Calculated properties

Formula & Space group & System & Functional & Remark & Result \\
\hline
Na2MgSnSe4 & I-4 & (100) surface, 10.3 Å film & HISS & - & calculated E$_{g}$^dir 3.088 eV \\
Mo$_{2}$C & P-31m, No. 162 & - & DFT (PBEsol) & - & N(E) within ~0.4 eV of E$_{F}$ 0.638 states/eV per atom \\
YCo$_{2}$P$_{2}$ & P4/nmm, No. 129 & - & PBEsol+DMFT & - & calculated energy band gap 0.0 eV \\
TiCu$_{2}$ & P6$_{3}$/mmc, No. 194 & - & EAM (force field) & - & single-crystal elastic constant C44 38.53 GPa; VRH Poisson's ratio 0.327; polycrystalline longitudinal sound velocity 5.159 km/s; transverse elastic wave velocity in the polycrystal 2.616 km/s; Debye temperature derived from elastic moduli 366.5 K \\
Cs2AgPbCl6 & I4/m & neutral Pb vacancy, 40-atom cell & MS-PBEl & doubtful: the average over energy may be far from the value at the Fermi level itself, and can even change the other way & N(E) within ~0.4 eV of E$_{F}$ 0.180 states/eV per atom \\
ordered Hf$_{0.5}$Ti$_{0.5}$Ga & P4/mmm, #123 & W-for-Hf substitution, substitution level 1/8 & hybrid DFT (HSE06) & - & N(E) within ~0.4 eV of E$_{F}$ 0.440 states/eV per atom \\
Mn$_{2}$AgAl$_{3}$ & P4/mmm, No. 123 & - & hybrid DFT (HSE06) & - & calculated energy band gap 0.0 eV \\
RbInBiH & R3m, No. 160 & Te$_{Bi}$, 1 in 8 & DFT (r2SCAN) & doubtful: the moment doesn't fit the electron count, so bands are partly filled on this k-mesh & net μ$_{spin}$ per cell 0.556 μ_B; maximum local spin moment 0.068 μ_B \\
γ-Ti$_{3}$O$_{5}$ & - & Hf$_{Ti}$ (site 2 of 2), 1 in 12 & hybrid DFT (HSE06) & doubtful: it includes the strain energy of another functional's geometry & energy of substitution -0.8 eV \\
CdSiP$_{2}$ chalcopyrite & - & Ga$_{Si}$, 1 in 8 & vdW-DF3-opt2 & doubtful: it includes the strain energy of another functional's geometry & energy of substitution 0.7 eV \\
Sc$_{4}$IrAl$_{3}$ & Pmmm, No. 47 & neutral Sc$_{Al}$ (next to 6 Al and 8 Sc), 32-atom cell & DFT (r2SCAN) & - & N(E) within ~0.4 eV of E$_{F}$ 0.538 states/eV per atom \\
Sc5Si3 & P63/mcm & Bi substituting for Sc (15-fold site), 1 in 20 & DFT (LDA) & - & N(E) within ~0.4 eV of E$_{F}$ 0.709 states/eV per atom \\
Ti$_{2}$RuB$_{2}$ & P4/mbm, No. 127 & - & SevenNet-l3i5 (machine-learned potential) & - & mean atomic volume 11 Å³/atom \\
TaNiGe & Pnma & - & DFT (r2SCAN) & - & formation energy per atom -0.4 eV/atom \\
Zr$_{3}$NbC$_{2}$N$_{2}$ & P-6m2, No. 187 & - & hybrid DFT (HSE06) & - & N(E) within ~0.2 eV of E$_{F}$ 0.309 states/eV per atom \\
HfScZr$_{6}$Sb$_{4}$P$_{4}$ & Cm, No. 8 & - & BEEF-vdW & doubtful: it includes the strain energy of another functional's geometry & mixing enthalpy with respect to P3m1 HfZr$_{3}$Sb$_{2}$P$_{2}$ and P3m1 ScZr$_{3}$Sb$_{2}$P$_{2}$ -2.513 meV atom⁻¹ \\
MgAg2TeSe4 & Imma & (110) surface, 8.3 Å film & DFT (r2SCAN) & - & calculated energy band gap 0.0 eV \\
GeSi7 & P1 & Al substituting for Si (site 6 of 14), 1 in 28 & vdW-DF3-opt1 & doubtful: it includes the strain energy of another functional's geometry & energy of substitution 0.6 eV \\
CoAsTe(001) surface & P2$_{1}$3, No. 198 & 8.9 Å film & hybrid DFT (HSE06) & - & electron affinity 4.4 eV \\
reidite (ZrSiO4) & I41/a & H substituting for O, 1 in 16 & DFT (PBEsol) & - & energy of substitution 5.9 eV \\
Ti$_{2}$Pt$_{2}$SSe$_{7}$ & P3m1, No. 156 & neutral S$_{Se}$ (site 2 of 7), 36-atom cell & HSE06+D3(BJ) & doubtful: the average over energy may be far from the value at the Fermi level itself, and can even change the other way & N(E) within ~0.4 eV of E$_{F}$ 0.175 states/eV per atom \\
In2PSb & P1 & Bi substituting for Sb (site 2 of 2), 1 in 9 & r2SCAN50 & - & calculated largest spacing between adjacent energy levels near the Fermi level 2.645 eV; calculated HOMO-LUMO energy gap ΔE$_{HL}$ 2.645 eV \\
scheelite CaWO$_{4}$ & - & Sn$_{Ca}$, 1 in 8 & hybrid DFT (HSE06) & - & energy of substitution 5.5 eV \\
Ti$_{4}$Pt$_{3}$ & R-3, No. 148 & Hf$_{Ti}$ (site 2 of 3), 1 in 16 & DFT (r2SCAN) & - & lattice parameter a 12.03 Å; unit-cell edge length c 5.359 Å; avg. dopant–NN distance (14 neighbors) 2.946 Å; ΔV$_{atom}$/V$_{atom}$ 0.891 % \\
Sr$_{2}$FeAlO$_{6}$ & P4/mmm, No. 123 & Zn$_{Al}$, 1 in 4 & hybrid DFT (HSE06) & doubtful: it includes the strain energy of another functional's geometry & energy of substitution 6.5 eV \\
InGa$_{6}$As$_{3}$Sb$_{4}$ & Imm2, No. 44 & neutral V$_{As}$ (site 1 of 3), 28-atom cell & DFT (r2SCAN) & - & average outward movement of the atoms coordinating the defect site -0.141 Å; maximum change in position of a host atom 0.990 Å \\
Cs$_{2}$Rb$_{2}$ZnBi$_{2}$ & R-3m, No. 166 & - & DD-RSH-CAM & - & calculated energy band gap 1.3 eV \\
Li4SO & P4/mmm & - & hybrid DFT (HSE06) & - & calculated energy band gap 3.8 eV \\
Nb$_{2}$MoRu & P4/mmm, No. 123 & - & DFT (r2SCAN) & - & N(E) within ~0.4 eV of E$_{F}$ 0.487 states/eV per atom \\
Mg2Sc3Ni3 & P63/mcm & Au substituting for Ni, 1 in 12 & HSE12s & - & N(E) within ~0.4 eV of E$_{F}$ 0.627 states/eV per atom \\
Co$_{6}$Ga$_{5}$Al & Cmmm, No. 65 & neutral V$_{Co}$ (next to 1 Al and 7 Ga), 36-atom cell & DFT (PBEsol) & - & N(E) within ~0.4 eV of E$_{F}$ 0.538 states/eV per atom \\
B11 TiAg & - & Sc$_{Ti}$, 1 in 16 & PBEsol+DMFT & - & highest long-lived on-site d-electron moment in the paramagnetic (PM) phase 0.087 μ_B; largest instantaneous d-shell moment m$_{inst}$ 1.678 μ_B \\